{"compound": "bare rutile TiO2(110)", "system": "ordered monolayer of the sulfonic acid C10H5F17O3S (R-SO3H → RSO3* + H*, R = 1H,1H,2H,2H-perfluorodecyl, H* on a surface anion), 3.49 molecules per nm², 2 per cell", "method": "rev-vdW-DF2", "remark": "this kind of calculation missed its lab check; sensitive to the slab's thickness; such tilts were far too large", "average angle between the molecular tails and the surface normal [°]": 18}
{"compound": "non-crystalline As₂Se₃", "system": "reaction As-As + HF → As-F + H-As of one molecule with one As-As bond, one 2.57 Å target bond screened for a low TS, attacked As coordinated by 2 Se and 1 As, leaving As coordinated by 2 Se and 1 As at 93° and 104° to the bond", "method": "transition-state theory on r2SCAN+rVV10", "remark": "not checked against measurements; a learned potential made the glass; other bonds change too; may be several orders of magnitude too high; the highest of 2 saddles; rough, as the saddle's unstable mode wasn't resolved; no tunnelling or back reaction", "log₁₀ of the elementary-step rate constant in s⁻¹ once the molecule has reached the bond, at 25 °C": -7.4, "log10 of the reaction rate per bond in s⁻¹ at 25 °C, in equilibrium with the gas at 1 bar": -8.4}
{"compound": "clean Ir(111)", "system": "surface Ir atom (bonded to 9 Ir, and to O of the adsorbate; 0.1 Å above the adsorbate-free surface's top heavy atom; one of 3 alike) beside the adsorbed product of the step OMe* → O* + CH3* (earlier: OMe is adsorbed alone), coverage = 0.98/nm2", "method": "PBEsol ΔSCF on r2SCAN+rVV10 geometries", "remark": "the product may have lower forms", "EB(Ir 4f7/2) (EF = 0, calibrated to one experimental line) [eV]": 60.59, "ΔBE(Ir 4f7/2) vs. the substrate peak [eV]": -0.22}
{"compound": "beta-N₄Si₃", "system": "point defect Tc_{Si}, total spin moment of 2 μB in the +1 charge state and 1 μB in the 0 charge state", "method": "r²SCAN", "remark": "this method missed its lab check", "E(1+/0) - E_VBM [eV]": 1.30, "E_CBM - E(1+/0) [eV]": 3.69}
{"compound": "crystalline InGaZnO₄ (R3m) at a substitutional P doping level of 1.4×10²¹/cm³ (In-site fraction 11.1%)", "system": "crystal with separate Ga and Zn layers, neutral dopants in a periodic supercell, undoped r2SCAN lattice parameters, Cs site symmetry, without SOC", "method": "r²SCAN", "remark": "not checked against measurements; another form is close in energy, and other methods may prefer it", "valence-band shift ΔEv relative to the undoped crystal, aligned at the host cores [eV]": 0.043, "band-unfolding weight of the VBM state [%]": 77, "phosphorus character of the valence band edge [%]": 0.2}
{"compound": "amorphous In-Ga oxide (In:Ga = 1:1)", "system": "O atom (bonded to 3 In and 1 Ga; 3.77 Å from the defect) at interstitial H (charge -1; as H on metal; nearest metals Ga at 1.7 Å, In at 1.9 Å, Ga at 2.9 Å, Ga at 3.0 Å and In at 3.5 Å)", "method": "LAK on r2SCAN geometries", "remark": "such values missed their lab check; a learned potential made the glass; usually not the lowest form at this charge", "oxygen-17 quadrupolar coupling C_Q [MHz]": 2.38}
{"compound": "AlN(10-10) (clean surface)", "system": "reaction C3H8(g) → CH(CH3)2* + H* (dissociative adsorption; CH(CH3)2 goes to the Al atom and H to the N atom) at two top atoms that face each other across a trough (bare Al and bare N), periodic cell with a 1.23 nm² cross section", "method": "transition-state theory on r2SCAN+rVV10", "remark": "this method missed its lab check on barriers", "log_10 r for barrier crossing from the gas phase (r in s⁻¹ per unoccupied site, p = 1 Torr, T = 1100 °C)": 2.4, "log_10 r for barrier crossing from the gas phase (r in s⁻¹ per unoccupied site, p = 1 Torr, T = 1350 °C)": 2.5, "log_10 r for barrier crossing from the gas phase (r in s⁻¹ per unoccupied site, p = 1 Torr, T = 1600 °C)": 2.6, "log10(k/s⁻¹) from the adsorbed state at 1100 °C": 10.4, "log10(k/s⁻¹) from the adsorbed state at 1350 °C": 10.7, "log10(k/s⁻¹) from the adsorbed state at 1600 °C": 10.9}
{"compound": "wurtzite GaN", "space_group": "P6₃mc, no. 186", "system": "(B_{Ga} + In_{Ga}) complex, charge 0, C1 symmetry, local vibrational mode: the 6th highest of 7 found about its light atoms, in a phonon gap", "method": "r²SCAN", "remark": "its lab check passed, but had no case like this; the defect has a further local mode, which wasn't calculated", "harmonic vibrational frequency [1/cm]": 458, "harmonic vibrational frequency with the defect's ¹¹B replaced by ¹⁰B [1/cm]": 463}
{"compound": "amorphous Al₂O₃ with 7.2 F atoms/nm²", "system": "C atom (bonded to 3 H and N; one of 4 alike) of intact adsorbed SiMe2(NMe2)2, coverage = 0.90/nm2", "method": "r2SCAN ΔSCF on r2SCAN+rVV10 geometries", "remark": "its lab check passed, but had no case like this; one small patch, and a learned potential made the glass; the surface is metastable, as it has a lower form", "C 1s BE (vs. E_vac of the adsorbate-free surface, one-point calibration to experiment) [eV]": 292.56}
{"compound": "Ge₄SSe₃", "space_group": "P-1, no. 2", "system": "point defect Wᵢ, ordered compound, μi set to the pure elements", "method": "HSE06", "remark": "a lower state may be missing; a hybrid suits this metal reservoir poorly; not checked against measurements", "formation energy with the Fermi level at midgap [eV]": 3.19, "most stable charge state with the Fermi level at midgap [e]": 0.00, "formation energy at the VBM for charge state +4 [eV]": 1.22, "formation energy at the VBM for charge state +3 [eV]": 1.48, "formation energy at the VBM for charge state +2 [eV]": 1.88, "formation energy at the VBM for charge state +1 [eV]": 2.49}
{"compound": "aqueous-phase scission of the silicon–oxygen bond in Si(OH)₃-OSiH₃ (a molecular model for SiO₂) by H₃PO₄", "system": "plus 2 explicit H2O, etchant conc. 1 M, proceeding associatively", "method": "ωB97M-V/C-PCM//B3LYP-D4", "remark": "this method missed its lab check", "Gibbs free energy barrier at 25 °C (largest rise from the reactants or any preceding minimum) [kJ/mol]": 70.4, "log₁₀(k_TST/s⁻¹) per bond (25 °C, [etchant] = 1 M)": 0.5}
{"compound": "cubic Y2O3", "space_group": "Ia-3", "system": "F on O's site next to Zr on Y's site, charge -1, spin 1/2, on the Y site with 6 O at a mean 2.28 Å, about C1 symmetry, nucleus: Y with 6 O at 2.24 to 2.39 Å, 3.77 Å from the atom with the most spin", "method": "PBEsol on HSE06 geometries", "remark": "hardly checked against measurements for such a metal; the orbital term is left out, and may be large; the isotropic part lacks core polarization", "isotropic HFCC of ⁸⁹Y [MHz]": -28.2, "anisotropic ⁸⁹Y hyperfine parameter b (A∥ = a + 2b) [MHz]": -2.81}
{"compound": "low quartz (O₂Si)", "system": "(B_{Si} + S_{O}) complex, charge 0, spin 1/2, about C1 symmetry, nucleus: S with 1 Si at 2.09 Å, part of the defect and with the most spin", "method": "PBEsol on HSE06 geometries", "³³S quadrupolar coupling constant CQ [MHz]": -39.7, "net unpaired spin inside the atomic Voronoi polyhedron [electrons]": 0.814}
{"compound": "Ir₆₅Ta₃₅ (amorphous)", "system": "generated by melt quenching", "method": "PBEsol", "remark": "a learned potential made the glass", "N(EF) [states/(eV atom)]": 0.62}
{"compound": "C", "space_group": "Fd-3m", "system": "Zn on C's site, net spin 1 μB at charge -1 and 0 μB at charge -2", "method": "r²SCAN", "remark": "such energies were too low in their lab check", "vertical luminescence energy for conduction-band electron capture, initial defect charge -1 [eV]": 1.63, "vertical optical ionization energy, electron to the conduction band, initial charge state -2 [eV]": 1.86, "vertical luminescence energy for valence-band hole capture, initial defect charge -2 [eV]": 2.50, "vertical optical ionization energy, hole to the valence band, initial charge state -1 [eV]": 2.73}
{"compound": "Al₂MgO₄ spinel", "space_group": "Fd-3m, no. 227", "system": "point defect Pt_{Al}", "method": "DD-RSH-CAM", "remark": "this charge state isn't settled", "dNN(Pt–O) at q = -3 [Å]": 2.00, "Δr(Pt) from the lattice site, q = -3 [Å]": 1.07}